Calculated properties

compound & system & theory & remark & result \\
\hline
2H-WS2 & Fe_W & r2SCAN+rVV10 with HSE06 band edges & this method missed its lab check on levels & zero-phonon energy for electron capture at a centre of charge 0 0.88 eV; relaxation energy for electron capture in charge state 0 0.13 eV; mean phonon energy ħω for electron capture at q = 0 25 meV; lower limit of the Huang-Rhys parameter for electron capture at q = 0 5.4; classical nonradiative multiphonon (NMP) barrier for electron capture in charge state 0 1.04 eV; full width at half maximum of the emission band at 300 K for electron capture at charge 0 0.20 eV \\
α-cristobalite SiO2(101) with 4.9 Q³ silanols/nm² & C atom (bonded to 3 H and C; one of 3 alike) of intact adsorbed Y(MeCp)3, at a coverage of 0.61/nm² & r2SCAN ΔSCF on r2SCAN+rVV10 geometries & not checked against measurements & core-level C 1s binding-energy shift (relative to C bonded to 3 H and C in gaseous Y(MeCp)3) -0.45 eV; initial-state part of the C 1s shift (relative to C bonded to 3 H and C in gaseous Y(MeCp)3) 0.06 eV; final-state (screening) part of the C 1s shift (relative to C bonded to 3 H and C in gaseous Y(MeCp)3) -0.51 eV \\
Pca2₁ ZrO2 with 3.12% Mg on cation sites, compensated by vacancies on 1.56% of O sites & film orientation (111), biaxial strain -2%, alloy model: one Zr31MgO63 SQS, domain state: single, tensor axes: 1 = long axis, 3 = P direction from the fluorite reference & r2SCAN+rVV10 & not checked against measurements & C11 404 GPa; C22 389 GPa; C33 372 GPa; C23 131 GPa; C13 129 GPa; C12 168 GPa \\
reaction Ru(PhEt)(chd)* → Ru(cyclo[CH2CHCHCHCHCH])(PhEt)* + H* on Ru(0001) precovered with 5.0 O per nm² & 1.59 nm² cell, PhEt: ethylbenzene, chd: 1,3-cyclohexadiene & r2SCAN+rVV10//rev-vdW-DF2 & the same calculation in rev-vdW-DF2 missed its lab check on clean surfaces' barriers; any barrier to entering the layer is left out & saddle-point energy with respect to the gaseous reactant -0.64 eV \\
acid dissociation [In(HSO4)(H2O)5]²⁺ ⇌ [In(SO4)(H2O)5]⁺ + H⁺ in water & ligand, in any protonation state: sulfate & ωB97M-V/C-PCM//B3LYP-D4 with no outer waters and a literature proton hydration energy & the same calculation in ωB97M-V/SMD missed its lab check & acid ionization constant (pK_a) at 25 °C -11.2 \\
(212) twin boundary in rutile TiO2 & - & DFT (r2SCAN) & not checked against measurements; may depend on the cell's size & work of separation into two free surfaces 1.50 J/m² \\
reduced-density amorphous InGaZnO4 (ρ = 5.53 g cm⁻³) & Ga atom (neighbours O at 1.81, 1.82 and 1.83 Å; nearest metal Ga at 2.64 Å; 2.44 Å from the defect) at an O vacancy holding one H (charge 0; as H on metal; the missing O was bonded to 1 In and 2 Ga; nearest metals Ga at 1.6 Å, In at 2.1 Å, Ga at 2.4 Å, In at 3.5 Å and Zn at 3.5 Å) & LAK on r2SCAN geometries & not checked against measurements; a learned potential made the glass; the isotropic part lacks core polarization; this form is never the stable one in HSE06 & a_iso for ⁶⁹Ga 378 MHz; ⁶⁹Ga principal hyperfine coupling (smallest in magnitude) 326 MHz; principal ⁶⁹Ga HFCC (middle in magnitude) 330 MHz; ⁶⁹Ga hyperfine tensor eigenvalue of greatest magnitude 478 MHz \\
amorphous In-Ga-Zn oxide (In:Ga:Zn = 3:1:2) & O atom (bonded to 3 In; 3.98 Å from the defect) at interstitial H (charge -1; as a hydroxyl; nearest metals In at 2.7 Å, In at 2.8 Å, In at 2.8 Å, Ga at 2.9 Å and Zn at 3.3 Å) & DFT (r2SCAN) & such values missed their lab check; a learned potential made the glass; it may ionize in a larger cell; metals trap two of the electrons, and in HSE06 such forms are almost never as stable as charge +1 & nuclear quadrupole coupling constant C_Q of ¹⁷O 4.36 MHz; η_Q 0.14 \\
gaseous HfCp(NMe2)⁻ & doublet, anion of: (cyclopentadienyl)(dimethylamido)hafnium & PBE0-D3(BJ)//ωB97X-D3(BJ) & - & electronic spin-state splitting E_quartet − E_doublet 0.26 eV \\
gaseous YCp2F & - & PBE0-D3(BJ) & - & μ 2.06 D; HOMO eigenvalue -6.65 eV; theoretical HOMO-LUMO energy gap 5.23 eV; zero-point correction 443.8 kJ/mol; S°_298 458 J/(mol K); harmonic frequency of the mode with the highest IR intensity 798 cm^-1 \\
amorphous multicomponent oxide with In, Ga and Zn cations in a mole ratio of 1:4:1 & In atom (bonded to 5 O; 3.26 Å from the defect) at interstitial H (charge -1; as H on metal; nearest metals Ga at 1.6 Å, Ga at 2.9 Å, Ga at 3.1 Å, In at 3.2 Å and In at 3.2 Å) & DFT (r2SCAN) & not checked against measurements; a learned potential made the glass; usually not the lowest form at this charge; includes a lasting rearrangement of the glass; without the cell's charged background, about 0.2 eV higher per unit of positive charge; with the core hole its sign may differ & initial-state In 1s core-level binding energy shift relative to the In average in the defect-free film -0.07 eV; initial-state chemical shift of the In 1s XPS binding energy from the same atom's defect-free value -0.43 eV \\
NH2/NH-terminated amorphous Si3N4 (4.3 NH2/nm², 4.3 NH/nm²) & reaction [C2H3O2]* + HfCp(NMe2)3 → NMe2* + [C2H3O2]Hf(C5H5)(NMe2)2 (HfCp(NMe2)3 = (cyclopentadienyl)tris(dimethylamido)hafnium) at a full inhibitor layer of acetic acid (bound by AcOH + NH2* → C2H3O2* + NH3; 4.3 per nm²), less one molecule per cell,, 1.16 nm² supercell & rev-vdW-DF2//r2SCAN+rVV10 & not checked against measurements; its edge-sharing tetrahedra may be unusually reactive; one patch of a glass that a learned potential made; the slab has a lower form & ΔE_r for forming the adsorbed products from the non-interacting reactants -0.72 eV \\
one Nb atom on a perfect, vacancy-free 1T-SnS2 ML sheet (freestanding) & - & RPBE on r2SCAN+rVV10 geometries & not checked against measurements; may not be converged; a trap on the path costs more to leave; assumes that the spin changes freely & activation energy for penetration of the sheet from the site where it lands 1.46 eV \\
MoO2Cl2* → MoO2Cl* + Cl* on Mo(110) already carrying 7.1 × 10¹⁴ NH/cm² & surface cell area 1.12 nm² & RPBE//rev-vdW-DF2 & the layer rearranges into a higher form than its reference, and a lower one may exist; an adsorbed state may be short-lived; it may split as it lands; the layer has a lower arrangement that the search missed; the search may have missed a lower arrangement of the layer & activation energy from the adsorbed reactant 0.18 eV \\
bare RuAl(110) & Br atom (bonded to Ti, and to Ru of the surface; one of 4 alike) of intact adsorbed TiBr4, coverage 1.00 per nm² & RPBE ΔSCF on r2SCAN+rVV10 geometries & its lab check passed, but had no case like this; partly dissociated, with a bond stretched by over 18%; at best metastable, as a reacted form is lower & binding energy E_b of the bromine 3d5/2 level with respect to the Fermi energy after calibration to one experimental line 68.95 eV \\
reaction Sc(acac)* + H* → Sc* + Hacac* on Sc/Si-terminated ScSi(010) (axes c < a < b) & Hacac: acetylacetone (enol), acac: acetylacetonate & optB88-vdW//rev-vdW-DF2 & this method puts whole depositions too far uphill; the program warned about an electronic state & surface reaction energy ΔE, each adsorbate in its own cell 3.03 eV \\
amorphous In-Ga-Zn oxide (In:Ga:Zn = 1:1:4) & metal with a share of the trapped electrons at an O vacancy holding one H (charge -1; with two electrons trapped on metals) & LAK ΔSCF on r2SCAN geometries & not checked against measurements; a learned potential made the glass; most sites may ionize in a larger cell; some sites include a lasting rearrangement of the glass; most sites are probably less stable than at charge +1 & 1σ width of the In 3d core-level shift (CLS) distribution for the 8 sites where that species is In 0.30 eV; 1σ width of the Zn 2p core-level shift (CLS) distribution for the 10 sites where that species is Zn 0.23 eV \\
3C-SiC (F-43m) containing 3.0×10²¹ cm⁻³ of substitutional Ga_Si (6.25% of the Si sublattice) & periodically doped with neutral impurities, r2SCAN cell parameters from before doping, excluding SOC & DFT (r2SCAN) & the same calculation in HSE06 missed its lab check & theoretical doped-minus-undoped band gap difference using the host-like band edges 0.011 eV \\
Ni(CH3CH(CH3)NC(CH3)NC(CH3)CH3)(iPr-amd) adsorbed on Al/Ni-terminated NiAl(110) & iPr-amd: N,N'-diisopropylacetamidinate & rev-vdW-DF2 & this method missed its lab check; some starts fell apart, so it may be short-lived & formation energy taking Ni(s), CH4(g), NH3(g) and H2(g) as the reference states 12.59 eV \\
TiN(001)/a-SiO2/TiN(001) stack with 1.7 extra O atoms per nm² & C on O's site (2.7 Å into the amorphous SiO2 from the electrode's outer plane; nearest its centre are C at 0.0 Å, Si at 1.7 Å and Si at 1.8 Å) in a stack & PBEsol on r2SCAN geometries & atoms' shifts narrowly missed their lab check; one small model of the interface; atoms move off their sites & defect-induced O 1s BE shift in the initial-state approximation (one atom, 2.9 Å from the defect center) -0.37 eV; defect-induced N 1s BE shift in the initial-state approximation (one atom, 2.9 Å from the defect center) -0.08 eV; defect-induced Ti 2p BE shift in the initial-state approximation (one atom, 3.0 Å from the defect center) 0.09 eV; defect-induced initial-state O 1s binding-energy shift for one atom 3.0 Å from the defect center (lower-valued of 2 site types at that distance) -0.84 eV; change in O 1s binding energy on introducing the defect (initial-state model, single atom, higher in value of 2 kinds of site 3.0 Å from the defect centre) 0.28 eV; defect-induced O 1s BE shift in the initial-state approximation (one atom, 3.1 Å from the defect center) -0.46 eV \\
layer-ordered wurtzite AlN with B on 8.33% of cation sites, filling one basal plane after the next adjacent one & relaxed lattice, Al44B4N48 simulation cell & r2SCAN+rVV10 & the same calculation in HSE06 missed its lab check & theoretical band-gap energy (counting any defect levels) 4.23 eV \\
bare GaN (10-10) substrate & surface Ga atom (bonded to 3 N; 0.3 Å below the surface's top heavy atom; one of 6 alike) & r2SCAN ΔSCF on r2SCAN+rVV10 geometries & its lab check passed, but had no case like this; its calibration, in a metal, may not carry over & Ga 2p3/2 BE (vs. E_vac, one-point calibration to experiment) 1122.21 eV \\
interstitial O in amorphous In-Ga oxide (In:Ga = 3:1) & mean over sites & HSE06 (relaxed in HSE06) & a learned potential made the glass; not checked against measurements, and a related check on crystals missed; the RPA puts such levels lower in energy & transition level ε(0/2−) measured down from the CBM 0.64 eV \\
bare W(110) versus amorphous Si3N4 with 4.3 NH2 and 4.3 NH per nm² & initial uptake of dimethylbis(methylcyclopentadienyl)hafnium with no inhibitor, p_precursor = 10 Pa & transition-state theory on optB88-vdW//r2SCAN+rVV10 (no better than guessing on published processes) & r2SCAN+rVV10 missed its lab check on sticking probabilities; first steps on ideal surfaces, not a film's selectivity; one patch of a glass that a learned potential made; the slab has a lower form; this approach missed its lab check on selectivity; uptake on W(110) may be too high & log10 uptake rate on W(110) minus log10 uptake rate on Si3N4 at 150 °C 7.8; log10 uptake rate on W(110) minus log10 uptake rate on Si3N4 at 250 °C 7.7; log10 uptake rate on W(110) minus log10 uptake rate on Si3N4 at 350 °C 7.6 \\